GeSi2O6 in C2, No. 5, under biaxial strain of -2.25% in the (100) plane
functional: PBE
lattice constant a: 8.930 Å
lattice constant b: 4.887 Å
lattice constant c: 5.460 Å
density: 3.133 g/cm³
mean distance to the nearest neighbour: 1.654 Å
shortest distance from Si to its first shell of neighbours: 1.637 Å

Co7Mo3W3 in R3m, No. 160, +1% [0001] uniaxial strain
functional: PBEsol
volume: 12.4 Å³ per atom

Sn2Pb2SeSTe2 in Pm, No. 6
functional: PBE
volume: 31.0 Å³ per atom

C14 Mn2Nb
functional: PET-OMat-S (machine-learned potential)
volume: 13.2 Å³ per atom

BaIn4Si3 in P4/mmm, +0.8% uniaxial strain along [100]
functional: PBE
lattice constant c: 9.289 Å
density: 5.346 g/cm³
mean distance to the nearest neighbour: 2.872 Å
shortest distance from Ba to its first shell of neighbours: 3.576 Å
longest distance from Ba to its first shell of neighbours: 3.800 Å
mean transverse strain: -0.339 %

Zr4Si3Ge in P2/m, No. 10
functional: PBE
density: 5.822 g/cm³
mean distance to the nearest neighbour: 2.732 Å
lattice constant a: 5.009 Å
lattice constant b: 3.965 Å
lattice constant c: 7.568 Å
β of the conventional cell: 98.06 °

RbAgO in I4/mmm, -0.5% biaxial strain in the (100) plane
functional: WC
electron effective mass: 0.51 electron masses

ZrTe2 in P-3m1, at 3 GPa
functional: HSE06
calculated band gap: 0.00 eV

Al2In2Ca in Imm2, No. 44
functional: LDA
density of states within about 0.2 eV of the Fermi level: 0.279 states/eV per atom

Hf3TiSe8, sheet
functional: r²SCAN+SOC
ionization energy: 5.40 eV

Ag2S in Fm-3m, No. 225
functional: PET-OMat-S (machine-learned potential)
lowest optical phonon at the zone centre (negative if imaginary): -86.63 cm⁻¹

MoIrO5 in Pmma, No. 51
functional: PET-MAD-S 1.6 (machine-learned potential)
bulk modulus: 210 GPa